First-principles data

At the PBEsol on r2SCAN+rVV10 geometries level, RP-phase Ca4Zr3O10 ((001) film coherently strained by -2% in plane, P21/c, undistorted RP cell frame with a ≤ b) (remark: not checked against measurements; the Ruddlesden-Popper cell can't hold tilts that may lower it) shows a mean Born dynamical charge of calcium in the a direction of 2.37 e, an average Ca Born charge Z* parallel to b of 2.37 e, a mean cc component of the Born effective charge tensor of Ca of 2.50 e, a mean Born dynamical charge of zirconium in the a direction of 5.83 e, an average Zr Born charge Z* parallel to b of 5.83 e and a mean cc component of the Born effective charge tensor of Zr of 5.30 e.